When gaseous [FeBr2]2 is calculated with ωB97M-V//PBE0-D3(BJ) (remark: spin-contaminated; a ground state's spin is unsure), the ground-state spin multiplicity is 1.

We ran ωB97M-V//ωB97X-D3(BJ) on gaseous RhCp2⁺ (cation of: bis(cyclopentadienyl)rhodium) and found that its ground-state spin multiplicity is 1.

When gaseous MgMe⁻ (anion of: methylmagnesium) is calculated with ωB97M-V//ωB97X-D3(BJ), the ground-state spin multiplicity is 1.

We ran ωB97M-V//PBE0-D3(BJ) on gaseous Cu(iPr-amd) (iPr-amd: N,N'-diisopropylacetamidinato) and found that its ground-state spin multiplicity is 1.

When gaseous MoMeCl2 (name: dichloro(methyl)molybdenum) is calculated with ωB97M-V//ωB97X-D3(BJ), the ground-state spin multiplicity is 4.

We ran ωB97M-V//ωB97X-D3(BJ) on gaseous MoF2⁻ (anion of: molybdenum difluoride) (remark: a ground state's spin is unsure) and found that its ground-state spin multiplicity is 6.

We ran ωB97M-V//PBE0-D3(BJ) on gaseous CoCl2(NH2Me) and found that its ground-state spin multiplicity is 4.

We ran ωB97M-V//ωB97X-D3(BJ) on gaseous HfCl(NH3)⁻ (anion of: amminechlorohafnium) (remark: a ground state's spin is unsure; more diffuse functions might bind the anion more) and found that its ground-state spin multiplicity is 3.